At the DFT (r2SCAN) level, the point defect $\mathrm{F_{i}}$[0] in ScAl$_{2}$N$_{3}$ (space group Cm, #8) (36-atom cell) shows a largest host-atom relaxation distance of 0.173 Å. According to hybrid DFT (HSE06), the point defect $\mathrm{V_{Ga}}$[0] (6-fold site) in Ca$_{3}$Cu$_{2}$Ga$_{9}$ (space group C2/m, #12) (28-atom cell, from the pure elements) (remark: doubtful: it includes the strain energy of another functional's geometry) has an energy of formation of 1.18 eV. According to hybrid DFT (HSE06), the point defect $\mathrm{Cr_{Ga}}$ in corundum-type Ga$_{2}$O$_{3}$ (1 in 16) has a calculated max. energy gap near E$_{F}$ of 4.115 eV, a calculated HOMO-LUMO energy gap ΔE$_{HL}$ of 4.115 eV, a net spin magnetization integrated over the cell of 3 μ_B and a max. atomic spin moment m$_{s}$ of 2.604 μ_B. Measurements on undoped Ga2O3 (α, corundum, R-3c) find a band gap of 5.1 eV. According to DFT-PBEsol, Ca$_{2}$Pt$_{2}$Pd$_{2}$P$_{3}$ (space group I-4m2, #119) has an electronic density of states near the Fermi level (within about 0.2 eV) of 0.415 states/eV per atom, a Hill-averaged shear modulus G$_{H}$ of 41.68 GPa, a Young's modulus (Voigt–Reuss–Hill average) of 113.1 GPa, a second-order elastic constant C$_{11}$ of 190.9 GPa, a second-order elastic constant C$_{12}$ of 91.02 GPa and a second-order elastic constant C$_{13}$ of 102.0 GPa. At the DFT-PBEsol level, the point defect $\mathrm{Ag_{Mo}}$ in wolframite-type MgMoO$_{4}$ (1 in 4) shows a net spin magnetization integrated over the cell of 1 μ_B and a max. atomic spin moment m$_{s}$ of 0.348 μ_B. According to hybrid DFT (HSE06), the (100) surface of TlCuBiCl6 (space group C2) (13.8 Å film) has a surface energy σ of 0.13 J/m². At the AM05 level, WAl4 (space group P1) shows an electronic density of states near the Fermi level (within about 0.4 eV) of 0.334 states/eV per atom. At the hybrid DFT (HSE06) level, Zr$_{3}$CoGe$_{2}$ (space group Pnma, #62) shows an electronic density of states near the Fermi level (within about 0.4 eV) of 0.466 states/eV per atom.